With DFT-PBEsol, we obtain for Ag2HgSiS2Se2 (C2) a formation energy of -0.29 eV per atom.
Calculations on Cs3InO6Tl2 (C2/m, No. 12) with MACE-MPA-0 (machine-learned potential) yield a formation energy of -1.21 eV per atom.
With MACE-MPA-0 (machine-learned potential), we obtain for CdMgS3Zn (P1, No. 1) a formation energy of -0.95 eV per atom.
With SCAN+rVV10, we obtain for GaPd2Si (P4/mmm, No. 123) (remark: doubtful: it includes the strain energy of another functional's geometry) a formation energy of -0.45 eV per atom.
With mBEEF, we obtain for HfAgGe (P-6m2) a formation energy of -0.25 eV per atom.
Calculations on ordered Zr1.5Ti0.5BiAs (P3m1, No. 156) with PET-OMat-S (machine-learned potential) yield a formation energy of -0.72 eV per atom.
With optB88-vdW, we obtain for GeSiV (P3212, No. 153) (remark: doubtful: it includes the strain energy of another functional's geometry) a formation energy of -0.18 eV per atom.
With DFT-PBEsol, we obtain for N5Ta3V2 (P-6m2, No. 187) a formation energy of -1.29 eV per atom.
With RPA@r²SCAN, we obtain for AlAsP2Sb2 (P-3m1, No. 164) (remark: doubtful: it includes the strain energy of another functional's geometry) a formation energy of 0.00 eV per atom.
Calculations on Be2Zn3S3Te2 (R3m) with DFT-r2SCAN yield a formation energy of -0.74 eV per atom.
With RPA@r²SCAN, we obtain for AgCu2Ti (I-4m2, No. 119) a formation energy of 0.06 eV per atom.
With DFT-r2SCAN, we obtain for Al3InN2PAs (Cm) a formation energy of -0.45 eV per atom.
Calculations on AgAl2GaIr2Ti3 (Amm2, No. 38) with DFT (LDA) (remark: doubtful: it includes the strain energy of another functional's geometry) yield a formation energy of -0.64 eV per atom.
Calculations on Mo4PtRh3 (Cmm2, No. 35) with DFT-PBEsol yield a formation energy of -0.28 eV per atom.
With DFT-HSE06, we obtain for ordered Ca2LaAl0.5In0.5O (I4/mmm, No. 139) a formation energy of -1.43 eV per atom.
With optB88-vdW, we obtain for antiperovskite AuCa3N a formation energy of -0.93 eV per atom.